Computed values

## monoclinic Bi$_{2}$FeAlO$_{6}$ in P2$_{1}$, No. 4
r2SCAN results
volume: 12.8 Å³ per atom

## monoclinic Cu$_{2}$ZnGeO$_{4}$ in P2/m, No. 10
r2SCAN results
volume: 11.0 Å³ per atom

## orthorhombic Li$_{3}$N$_{2}$ in Immm, No. 71
r2SCAN results
volume: 8.1 Å³ per atom

## arsenopyrite-type IrN$_{2}$
r2SCAN results
volume: 9.2 Å³ per atom